Calculated properties

With r2SCAN + SOC, we obtain for Zr4Al3 in #191 (remark: not checked against measurements) an electron-phonon coupling constant λ of 0.300, a transport electron-phonon coupling constant λ_tr (along a) of 0.297, a transport electron-phonon coupling constant λ_tr (along c) of 0.336 and a logarithmic average phonon energy ω_log of 19.9 meV. With DFT-PBEsol, we obtain for Ti3B4 in #71 (remark: not checked against measurements) an electron-phonon coupling constant λ of 0.208, a transport electron-phonon coupling constant λ_tr (along a) of 0.242, a transport electron-phonon coupling constant λ_tr (along b) of 0.229, a transport electron-phonon coupling constant λ_tr (along c) of 0.215 and a logarithmic average phonon energy ω_log of 45.2 meV. With r2SCAN + SOC, we obtain for HfRh3 in Pm-3m (remark: not checked against measurements) an electron-phonon coupling constant λ of 0.379, a transport electron-phonon coupling constant λ_tr of 0.375 and a logarithmic average phonon energy ω_log of 17.7 meV. Calculations on CsCl-type ScRu with DFT-r2SCAN (remark: not checked against measurements) yield an electron-phonon coupling constant λ of 0.378, a transport electron-phonon coupling constant λ_tr of 0.348 and a logarithmic average phonon energy ω_log of 18.0 meV. Calculations on ScRuSi in #62 with r2SCAN + SOC (remark: not checked against measurements) yield an electron-phonon coupling constant λ of 0.670, a transport electron-phonon coupling constant λ_tr (along a) of 0.679, a transport electron-phonon coupling constant λ_tr (along b) of 0.701, a transport electron-phonon coupling constant λ_tr (along c) of 0.694 and a logarithmic average phonon energy ω_log of 19.1 meV. With DFT-PBEsol, we obtain for NbAu2 in P6/mmm (remark: not checked against measurements; the phonons aren't converged; the lattice has imaginary phonons at 295 K in one or more functionals) an electron-phonon coupling constant λ of 0.242, a transport electron-phonon coupling constant λ_tr (along a) of 0.209, a transport electron-phonon coupling constant λ_tr (along c) of 0.481 and a logarithmic average phonon energy ω_log of 15.6 meV. With r2SCAN + SOC, we obtain for β′-AgZn in #221 (remark: not checked against measurements) an electron-phonon coupling constant λ of 0.404, a transport electron-phonon coupling constant λ_tr of 0.438 and a logarithmic average phonon energy ω_log of 9.02 meV. Calculations on C49 hafnium disilicide with DFT-PBEsol (remark: not checked against measurements) yield an electron-phonon coupling constant λ of 0.223, a transport electron-phonon coupling constant λ_tr (along a) of 0.219, a transport electron-phonon coupling constant λ_tr (along b) of 0.223, a transport electron-phonon coupling constant λ_tr (along c) of 0.216 and a logarithmic average phonon energy ω_log of 23.8 meV. With DFT-PBEsol, we obtain for LiPt in #187 (remark: not checked against measurements) an electron-phonon coupling constant λ of 0.199, a transport electron-phonon coupling constant λ_tr (along a) of 0.205, a transport electron-phonon coupling constant λ_tr (along c) of 0.126 and a logarithmic average phonon energy ω_log of 15.9 meV. With DFT-r2SCAN, we obtain for B19 AuCd (remark: not checked against measurements) an electron-phonon coupling constant λ of 0.488, a transport electron-phonon coupling constant λ_tr (along a) of 0.499, a transport electron-phonon coupling constant λ_tr (along b) of 0.562, a transport electron-phonon coupling constant λ_tr (along c) of 0.530 and a logarithmic average phonon energy ω_log of 5.92 meV. Calculations on Li2PdGa in #216 with DFT-r2SCAN (remark: not checked against measurements) yield an electron-phonon coupling constant λ of 0.436, a transport electron-phonon coupling constant λ_tr of 0.453 and a logarithmic average phonon energy ω_log of 14.3 meV. With DFT-PBEsol, we obtain for Cu2HfIn in #225 (remark: not checked against measurements) an electron-phonon coupling constant λ of 0.290, a transport electron-phonon coupling constant λ_tr of 0.336 and a logarithmic average phonon energy ω_log of 11.7 meV. Calculations on ZrP in Fm-3m with RPBE (remark: not checked against measurements) yield an electron-phonon coupling constant λ of 0.762, a transport electron-phonon coupling constant λ_tr of 1.14 and a logarithmic average phonon energy ω_log of 15.4 meV. Calculations on Ni2Ga3 in #164 with DFT-r2SCAN (remark: not checked against measurements) yield an electron-phonon coupling constant λ of 0.178, a transport electron-phonon coupling constant λ_tr (along a) of 0.196, a transport electron-phonon coupling constant λ_tr (along c) of 0.174 and a logarithmic average phonon energy ω_log of 18.8 meV. With RPBE, we obtain for delta-Ni2Al3 in P-3m1 (remark: not checked against measurements) an electron-phonon coupling constant λ of 0.144, a transport electron-phonon coupling constant λ_tr (along a) of 0.153, a transport electron-phonon coupling constant λ_tr (along c) of 0.137 and a logarithmic average phonon energy ω_log of 25.8 meV. Calculations on Pd3In in #221 with DFT-r2SCAN (remark: not checked against measurements) yield an electron-phonon coupling constant λ of 0.256, a transport electron-phonon coupling constant λ_tr of 0.256 and a logarithmic average phonon energy ω_log of 9.63 meV. With r2SCAN + SOC, we obtain for Al2Y in #227 (remark: not checked against measurements) an electron-phonon coupling constant λ of 0.350, a transport electron-phonon coupling constant λ_tr of 0.359 and a logarithmic average phonon energy ω_log of 22.4 meV. Calculations on AlB2-type VB2 in P6/mmm with RPBE (remark: not checked against measurements) yield an electron-phonon coupling constant λ of 0.309, a transport electron-phonon coupling constant λ_tr (along a) of 0.386, a transport electron-phonon coupling constant λ_tr (along c) of 0.381 and a logarithmic average phonon energy ω_log of 41.5 meV. With DFT-PBEsol, we obtain for orthorhombic palladium monosilicide (remark: not checked against measurements) an electron-phonon coupling constant λ of 0.335, a transport electron-phonon coupling constant λ_tr (along a) of 0.386, a transport electron-phonon coupling constant λ_tr (along b) of 0.410, a transport electron-phonon coupling constant λ_tr (along c) of 0.329 and a logarithmic average phonon energy ω_log of 16.8 meV. With r2SCAN + SOC, we obtain for SrPd5 in #191 (remark: not checked against measurements) an electron-phonon coupling constant λ of 0.374, a transport electron-phonon coupling constant λ_tr (along a) of 0.373, a transport electron-phonon coupling constant λ_tr (along c) of 0.436 and a logarithmic average phonon energy ω_log of 10.6 meV. Calculations on Li2AuGa in #216 with DFT-r2SCAN (remark: not checked against measurements) yield an electron-phonon coupling constant λ of 0.473, a transport electron-phonon coupling constant λ_tr of 0.472 and a logarithmic average phonon energy ω_log of 12.7 meV. Calculations on rock-salt ZrN in Fm-3m with DFT-PBEsol (remark: not checked against measurements) yield an electron-phonon coupling constant λ of 0.681, a transport electron-phonon coupling constant λ_tr of 0.896 and a logarithmic average phonon energy ω_log of 32.2 meV. Experiment gives it an electron–phonon coupling constant of 0.67. Calculations on TiPt8 in #139 with DFT-PBEsol (remark: not checked against measurements) yield an electron-phonon coupling constant λ of 0.319, a transport electron-phonon coupling constant λ_tr (along a) of 0.335, a transport electron-phonon coupling constant λ_tr (along c) of 0.342 and a logarithmic average phonon energy ω_log of 13.2 meV. With RPBE, we obtain for L12 Cu3Au in #221 (remark: not checked against measurements) an electron-phonon coupling constant λ of 0.157, a transport electron-phonon coupling constant λ_tr of 0.158 and a logarithmic average phonon energy ω_log of 12.9 meV. In experiments on Cu3Au (Pm-3m), the electron–phonon coupling constant is 0.13 (ordered, 4.2 K, ordered (annealed) alloy, point-contact lambda derived from spectra, point-contact spectroscopy).